DFT results

[ωB97M-V//PBE0-D3(BJ)] gas-phase reaction GaMe2(dmae) → GaMe2 + dmae, dmae: 2-dimethylaminoethoxo (remark: not checked against measurements): BDE_298 = 459.8 kJ mol⁻¹, Gibbs free energy of reaction at 298 K and 1 bar = 397 kJ mol⁻¹, Gibbs free energy of reaction at 500 K and 1 bar = 354 kJ mol⁻¹, Gibbs free energy of reaction at 700 K and 1 bar = 313 kJ mol⁻¹
[PBE0-D3(BJ)] gas-phase reaction TiCp2(OMe)2 → TiCp2(OMe) + OMe (remark: not checked against measurements): BDE_298 = 257.2 kJ mol⁻¹, reaction entropy at 298 K and 1 bar = 193 J/(mol K)
[PBE0-D3(BJ)] gas-phase reaction TaF4(NHMe) → TaF4 + NHMe (remark: not checked against measurements): BDE_298 = 372.8 kJ mol⁻¹, reaction entropy at 298 K and 1 bar = 178 J/(mol K)
[ωB97M(2)//PBE0-D3(BJ)] gas-phase reaction W(OMe)5 → W(OMe)4 + OMe (remark: not checked against measurements): BDE_298 = 309.1 kJ mol⁻¹
[ωB97M-V//PBE0-D3(BJ)] gas-phase reaction WF4 → WF3 + F: BDE_298 = 519.0 kJ mol⁻¹, Gibbs free energy of reaction at 298 K and 1 bar = 475 kJ mol⁻¹, Gibbs free energy of reaction at 500 K and 1 bar = 445 kJ mol⁻¹, Gibbs free energy of reaction at 700 K and 1 bar = 415 kJ mol⁻¹
[CCSD(T)//PBE0-D3(BJ)] gas-phase reaction BEtCl2 → BEtCl + Cl (remark: not checked against measurements): BDE_298 = 502.9 kJ mol⁻¹
[ωB97M-V//PBE0-D3(BJ)] gas-phase reaction BH2(OMe) → BH(OMe) + H (remark: not checked against measurements): BDE_298 = 440.0 kJ mol⁻¹, Gibbs free energy of reaction at 298 K and 1 bar = 405 kJ mol⁻¹, Gibbs free energy of reaction at 500 K and 1 bar = 380 kJ mol⁻¹, Gibbs free energy of reaction at 700 K and 1 bar = 354 kJ mol⁻¹
[CCSD(T)//PBE0-D3(BJ)] gas-phase reaction Ta(GeH3)Cl4 → TaCl4 + GeH3 (remark: not checked against measurements): BDE_298 = 179.3 kJ mol⁻¹